Simulation summary

trigonal intermetallic La2Fe3 (P-3m1), manganese-for-iron substitution (6-fold site), 1 out of 18 by r2SCAN → N(E) within ~0.4 eV of E_F 0.975 states/eV per atom, spin polarization near E_F -26.64 %, cell spin magnetic moment 37.26 μ_B, highest spin moment of any atom 3.046 μ_B
tetragonal intermetallic Y2Pt2Bi (P4/mbm), hafnium-for-yttrium substitution, 1 out of 12 by SOGGA (remark: doubtful) → N(E) within ~0.4 eV of E_F 0.418 states/eV per atom
orthorhombic intermetallic TaAg5Pt3 (Imm2) by TM → N(E) within ~0.4 eV of E_F 0.482 states/eV per atom
tetragonal iridium silicide Ir3Si (I4/mcm), bismuth-for-silicon substitution, 12.5% Bi substitution by HSE06 (remark: doubtful: the average over energy may be far from the value at the Fermi level itself, and can even change the other way) → N(E) within ~0.4 eV of E_F 0.373 states/eV per atom
ZrTiTa2N4 (Pmm2) by optB88-vdW → N(E) within ~0.4 eV of E_F 0.375 states/eV per atom
triclinic titanium oxide Ti8O15 (P-1), nitrogen-for-oxygen substitution (site 14 of 15), 1 out of 30 by MS0 → N(E) within ~0.4 eV of E_F 0.331 states/eV per atom, spin polarization near E_F 41.40 %, cell spin magnetic moment 2.993 μ_B, highest spin moment of any atom 0.403 μ_B
TaAu4 (C2/m), In substituting for Au (site 2 of 2), 1 in 24 by r2SCAN → N(E) within ~0.4 eV of E_F 0.582 states/eV per atom
trigonal vanadium germanide V10Ge7 (P-31m), antimony-for-germanium substitution (12-fold site), 1 out of 14 by HSE06 → N(E) within ~0.4 eV of E_F 0.513 states/eV per atom
A15 V3Pt (Pm-3n), Mo substituting for V, 1 in 24 by r2SCAN → N(E) within ~0.4 eV of E_F 1.152 states/eV per atom
hexagonal intermetallic MnCuGa (P-62m) by PBEsol → N(E) within ~0.4 eV of E_F 0.566 states/eV per atom, spin polarization near E_F -38.66 %, highest spin moment of any atom 3.011 μ_B
tetragonal magnesium lanthanum nickel germanide MgLa2Ni4Ge3 (P-4m2), neutral germanium self-interstitial, 30 atoms per supercell by HISS (remark: doubtful: a label or description may not fit the structure that was computed) → N(E) within ~0.4 eV of E_F 0.397 states/eV per atom
cubic Ba2MgSbO6 (Fm-3m) by PBEsol → N(E) within ~0.4 eV of E_F 0.656 states/eV per atom